ZrCuGaGe [P4/nmm, No. 129], neutral Va(Ge) defect, 32-atom supercell / DFT (r2SCAN) / D(E) averaged from about 0.4 eV below to about 0.4 eV above EF 0.509 states/eV per atom